First-principles data

When Ba2SrAu3In9 [Fmm2] is calculated with PET-OMAD-S (machine-learned potential), the isotropic shear modulus μ (Hill approximation) is 20.88 GPa, the aggregate Young's modulus Y (VRH) is 54.95 GPa, the maximum phonon frequency at Γ (simulation cell) is 169.6 cm⁻¹, the enthalpy of mixing ΔH_mix from the I4mm end members BaAuIn3 and SrAuIn3 is 1.722 meV/atom, the Poisson's ratio (Voigt–Reuss–Hill average) is 0.316 and the polycrystalline longitudinal elastic wave velocity vl is 3.062 km s⁻¹.

We ran MEAM (force field) on Fe5Al2 [R-3m] and found that its isotropic shear modulus μ (Hill approximation) is 64.50 GPa, its aggregate Young's modulus Y (VRH) is 168.3 GPa, its stiffness matrix element C11 is 255.2 GPa, its stiffness matrix element C12 is 90.10 GPa, its stiffness matrix element C13 is 76.15 GPa and its stiffness matrix element C33 is 298.9 GPa.